Compound  System  Method  CBM depth below vacuum [eV]
ZrP2O6F2  v_P× defect in a sheet, periodic cell with 33 atoms  r2SCAN+D3(BJ)-ATM  5.8